Calculated properties

r2SCAN run on Ca2O in R-3m finished: net moment = 0.00 μB per atom
r2SCAN run on Th4Ge3 in R-3m (remark: the magnetic order is undecided) finished: net moment = 0.00 μB per atom
PBEsol run on ThHg3 in P6_3/mmc finished: net moment = 0.00 μB per atom
r2SCAN+rVV10 run on PbHgSb2Te4 in R-3m finished: net moment = 0.00 μB per atom
PBEsol run on ZnAl in P6_3/mmc finished: net moment = 0.00 μB per atom
r2SCAN run on Rb2NaErF6 in Fm-3m (remark: 4f moments left out) finished: net moment = 0.00 μB per atom
r2SCAN+rVV10 run on KAg2P in P4/nmm finished: net moment = 0.00 μB per atom
r2SCAN run on LiYCu2As2 in P-3m1 finished: net moment = 0.00 μB per atom
rev-vdW-DF2 run on MgGa2Bi2Se in P6_3/mmc finished: net moment = 0.00 μB per atom
r2SCAN run on MgZnNF in P-6m2 finished: net moment = 0.00 μB per atom
HSE06 run on K2MgTa2O7 in R-3m finished: net moment = 0.00 μB per atom
r2SCAN run on AuCdSn in F-43m finished: net moment = 0.00 μB per atom
r2SCAN+U+rVV10 run on CrOCl in Pmmn (remark: the magnetic order is undecided) finished: net moment = 1.00 μB per atom
r2SCAN+rVV10 run on NaYCS in C2/m finished: net moment = 0.00 μB per atom
r2SCAN+rVV10 run on BiF3 in P6_3/mmc finished: net moment = 0.00 μB per atom
r2SCAN run on SrSi2 in P6/mmm finished: net moment = 0.00 μB per atom
r2SCAN run on YAlSiTe in P3m1 finished: net moment = 0.00 μB per atom
r2SCAN run on K3Cu2S3 in P-62m finished: net moment = 0.00 μB per atom
r2SCAN run on KAuF6 in R-3 finished: net moment = 0.00 μB per atom
r2SCAN run on Ca2MgN in P63/mmc finished: net moment = 0.00 μB per atom
PBEsol run on LiNi2Sn3 in P-6m2 finished: net moment = 0.00 μB per atom
HSE06 run on RbAcO2 in R-3m finished: net moment = 0.00 μB per atom
r2SCAN run on Mg3Pd2AuH3 in P4/mmm finished: net moment = 0.00 μB per atom
r2SCAN run on Cs6LiO2 in Cmmm finished: net moment = 0.04 μB per atom
r2SCAN run on SmCo2B2 in I4/mmm (remark: 4f moments left out) finished: net moment = 0.00 μB per atom
PBEsol run on NiRhH2 in I4_1/amd (remark: the magnetic order is undecided) finished: net moment = 0.15 μB per atom
HSE06 run on half-Heusler NaZnSb in F-43m finished: net moment = 0.00 μB per atom
r2SCAN run on CsYZnTe3 in Cmcm finished: net moment = 0.00 μB per atom
r2SCAN+rVV10 run on K2VF7 in Imm2 finished: net moment = 0.00 μB per atom
r2SCAN run on Sb2Se2S in R-3m finished: net moment = 0.00 μB per atom
r2SCAN+rVV10 run on La2IrI2 in P-3m1 finished: net moment = 0.00 μB per atom
PBE run on V2AlB2 in P-6m2 finished: net moment = 0.00 μB per atom